Calculated properties

Q: What does DFT-PBEsol give for tetragonal ZrO2(100) (7.2 Å thin film) (remark: doubtful: the cells may differ in a second way, such as a distortion that only some of them made, so their differences needn't come from the stated change)?
A: The E_vac − E_CBM is 2.46 eV.
As measured, ZrO2 (phase not stated) has an electron affinity of 2.5 eV.

Q: What does DFT-PBE give for the (110) surface of SnS2 (I-42d) (5.7 Å film)?
A: The E_vac − E_CBM is 3.98 eV.
Experiment gives SnS2 (P-3m1) an electron affinity of 4.2 eV.

Task: estimate the HSE06@PBE result for the (11-20) surface of Cs4CdAsP (R3m) (6.2 Å film).
Answer: calculated direct gap E_g,dir 0.928 eV

Task: estimate the DFT-PBEsol result for LaRu2Si2(100) (I4/mmm) (4.2 Å thin film).
Answer: mean nearest-neighbour (NN) spacing 2.461 Å, extent of the slab's atomic coordinates along the surface normal 2.138 Å and smallest interatomic separation 2.340 Å

Q: What does HSE06@PBE give for InGa2PAs2 (I-4m2)?
A: The calculated electronic band gap is 1.15 eV.

Task: estimate the DFT-PBEsol result for PdAuSn8 (C222) (remark: without LO-TO splitting).
Answer: maximum zone-center phonon frequency (no LO-TO splitting) 160 cm-1

Q: What does DFT-PBE give for Mg3Cd3Te5Se (Cm)?
A: The crystallographic density D_x is 4.567 g/cm³, the mean nearest-neighbour (NN) spacing is 2.748 Å, the a is 7.935 Å, the b is 13.77 Å, the c is 7.504 Å and the lattice angle β of the conventional cell is 90.06 deg.

Q: What does AM05 give for a neutral W-site vacancy in WAs2 (C2/m) (cell size N_atoms = 36)?
A: The density of states within about 0.4 eV of the Fermi energy is 0.400 states/eV per atom.

Q: What does MACE-MPA-0 (machine-learned potential) give for zinc-blende ZnS(110) (F-43m) (7.6 Å thin film)?
A: The surface energy σ is 0.44 J/m^2.

Q: What does DFT (r2SCAN) give for Ba2PCl(11-20) (R-3m) (9.2 Å thin film)?
A: The mean nearest-neighbour (NN) spacing is 3.075 Å, the extent of the slab's atomic coordinates along the surface normal is 6.740 Å and the smallest interatomic separation is 3.044 Å.

Q: What does SevenNet-0 (machine-learned potential) give for MnFeNi2 (Pmmm) (remark: not the ground state)?
A: The cell volume per atom is 11.4 Å^3/atom.

Task: estimate the DFT-PBE result for ZrLiSiAs(100) (P4/nmm) (7.3 Å thin film).
Answer: electron work function 3.96 eV

Q: What does r2SCAN+rVV10 give for a sheet of alpha-V2O5 (2-layer)?
A: The E_vac − E_CBM is 6.88 eV.
In experiments on V2O5 (Pmmn), the electron affinity is 6.46 eV.

Q: What does DFT (r2SCAN) give for B3As2Sb(11-20) (P3m1) (5.2 Å thin film)?
A: The electron work function is 5.35 eV.

Q: What does DFT-PBEsol give for a Hg atom occupying an In lattice site (site 2 of 2) in In2GaSb3 (P3m1) (substitution level 1/8)?
A: The substitution energy E_sub is 0.54 eV.

Q: What does PW91 give for InBP2 (R3m)?
A: The density of states within about 0.4 eV of the Fermi energy is 0.099 states/eV per atom.

Q: What does vdW-DF-cx give for a Mn atom occupying a Ru lattice site in RuNiSi4 (P4/mmm) (substitution level 1/4)?
A: The density of states within about 0.4 eV of the Fermi energy is 0.428 states/eV per atom, the electron spin polarization in an energy window around E_F is -9.85 %, the net spin magnetic moment per cell is 1.01 μ_B and the largest local magnetic moment (spin contribution) is 0.932 μ_B.

Task: estimate the DFT-PBEsol result for InCo3BiS2 (R-3m).
Answer: density of states within about 0.4 eV of the Fermi energy 0.577 states/eV per atom, electron spin polarization in an energy window around E_F 4.61 % and largest local magnetic moment (spin contribution) 0.295 μ_B

Q: What does DFT (LDA) give for a neutral Ga-site vacancy (next to 3 P and 1 Sb) in ordered GaP0.5Sb0.5 (R3m) (cell size N_atoms = 32)?
A: The calculated energy gap between occupied and unoccupied states is 0.000 eV.

Task: estimate the PET-OMAD-S (machine-learned potential) result for the (11-20) surface of TiSi3C4 (P3m1) (7.8 Å film).
Answer: surface energy σ 2.31 J/m^2

Q: What does DFT-PBEsol give for NiRu3GeSi (Pmn2_1)?
A: The formation energy per atom is -0.28 eV per atom.

Q: What does PBE0 give for ordered Ge0.5Si0.5O2 (C222_1)?
A: The calculated electronic band gap is 7.10 eV.

Q: What does DFT-PBEsol give for CSi7(11-20) (R3m) (3.7 Å thin film)?
A: The surface energy σ is 0.87 J/m^2.

Task: estimate the HSE06@PBE result for LiPbOI (C2/m).
Answer: calculated electronic band gap 3.26 eV

Q: What does DFT (LDA) give for a neutral Fe-site vacancy in CaFeOS (P6_3mc) (cell size N_atoms = 32) (remark: not the ground state)?
A: The density of states within about 0.4 eV of the Fermi energy is 0.617 states/eV per atom, the electron spin polarization in an energy window around E_F is -57.84 %, the net spin magnetic moment per cell is 28.88 μ_B and the largest local magnetic moment (spin contribution) is 3.460 μ_B.

Q: What does HSE06@PBE give for InGaPAs(010) (Pm) (10.2 Å thin film)?
A: The E_vac − E_CBM is 3.87 eV.

Task: estimate the DFT-PBE result for rock-salt SrTe(110) (Fm-3m) (14.0 Å thin film).
Answer: ionization potential 4.15 eV

Q: What does SevenNet-l3i5 (machine-learned potential) give for a neutral As-site vacancy (site 5 of 7) in Ga3B4As7 (Cm) (42-atom host supercell, chemical potentials taken from the elemental phases)?
A: The defect formation enthalpy ΔH_f is 0.40 eV.

Q: What does DFT (r2SCAN) give for Ti5Nb(010) (Cm) (7.1 Å thin film)?
A: The calculated electronic band gap is 0.00 eV.

Task: estimate the MACE-MPA-0 (machine-learned potential) result for Al5BO (C2).
Answer: cell volume per atom 17.6 Å^3/atom

Q: What does PET-OMat-S (machine-learned potential) give for W3Ru3Al2Si (P-6)?
A: The cell volume per atom is 14.7 Å^3/atom.

Q: What does DFT-PBE give for B4P3N (Pm-3m)?
A: The cell volume per atom is 9.1 Å^3/atom.